Computed values

SnAuSb [P2₁3] by revTPSS (remark: doubtful: it includes the strain energy of another functional's geometry) -> E_f -0.13 eV per atom
PtHf₃S₆Se₂ [C2/m] by rev-vdW-DF2 -> E_f -1.27 eV per atom
InAu₂PdCo [P3m1] by PET-OMat-S (machine-learned potential) -> E_f 0.02 eV per atom
MoZn₂O₄ [C2/c] by PBEsol -> E_f -1.55 eV per atom
Ta₅V₃ [P4/mmm] by PET-OMat-S (machine-learned potential) -> E_f 0.03 eV per atom
GaIn3P3As [Pm] by SCAN+rVV10 -> E_f -0.31 eV per atom
Nb₃TeI₇ [P3m1] by r²SCAN+rVV10 (remark: doubtful: it includes the strain energy of another functional's geometry) -> E_f -0.92 eV per atom
Sn₄Pd₂Ni [Cm] by BEEF-vdW (remark: doubtful: it includes the strain energy of another functional's geometry) -> E_f -0.31 eV per atom
Zn2CrS4 [Aem2] by PET-OMat-S (machine-learned potential) (remark: doubtful: it includes the strain energy of another functional's geometry) -> E_f -0.42 eV per atom
cubic VCaO₃ [Pm3̄m] by RPA@r²SCAN -> E_f -2.86 eV per atom
K₂TeO₂F₄ [I4/m] by PBEsol -> E_f -2.12 eV per atom
Ba₄N₂S [Fd3̄m] by r²SCAN -> E_f -1.05 eV per atom
Pd5InSb [P4/mmm] by revTPSS (remark: doubtful: it includes the strain energy of another functional's geometry) -> E_f -0.48 eV per atom
V₂Ta₅ [R3̄m] by HSE06 (remark: doubtful: it includes the strain energy of another functional's geometry) -> E_f 0.03 eV per atom
MgIrAgIn [P-42m] by r²SCAN -> E_f -0.25 eV per atom
Pd₂RhIr₅Zr₈ [Cm] by HSE06 (remark: doubtful: it includes the strain energy of another functional's geometry) -> E_f -0.99 eV per atom